{"formula": "the reaction HBr* → Br* + H* on Mo(110) precovered with 6.2 Br per nm²", "case": "1.12 nm² cell", "xc": "harmonic transition-state theory on RPBE//rev-vdW-DF2", "remark": "any barrier to entering the layer is left out; the saddle is mainly another motion than the bond's breaking", "log10 γ (reaction probability per gas-phase collision with the surface, no blocking by the layer, 300 °C)": -4.1}
{"formula": "the reaction Ru(C6H6)(chd)* → Ru(cyclo[CH2CHCHCHCHCH])(C6H6)* + H* on Ru(0001) precovered with 3.8 NH per nm²", "case": "1.59 nm² cell, chd: 1,3-cyclohexadiene", "xc": "harmonic transition-state theory on optB88-vdW//rev-vdW-DF2", "remark": "the same calculation in rev-vdW-DF2 missed its lab check on clean surfaces' barriers; any barrier to entering the layer is left out; may be too fast, as any rise to the separated fragments isn't counted", "log10 γ (reaction probability per gas-phase collision with the surface, no blocking by the layer, 300 °C)": -3.8}
{"formula": "RhCl(PF₃)₂(ads) → RhCl(PF₃)(ads) + PF₃(ads) on Cl-covered Rh(111), initial Cl coverage 6.4 atoms nm⁻²", "case": "slab cell with a surface area of 1.57 nm²", "xc": "harmonic transition-state theory on rev-vdW-DF2", "remark": "this method missed its lab check on clean surfaces' barriers; the saddle has no imaginary mode on a rigid slab; any barrier to entering the layer is left out; the saddle is mainly another motion than the bond's breaking; may be too fast, as any rise to the separated fragments isn't counted", "log10 γ (reaction probability per gas-phase collision with the surface, no blocking by the layer, 300 °C)": -0.3}
{"formula": "loss of one H atom from adsorbed AlH₂Cl to the Ir(111) surface, leaving AlHCl* and H*", "xc": "harmonic transition-state theory on RPBE//rev-vdW-DF2", "log10 of the reactive sticking coefficient at 300 °C": 0.0}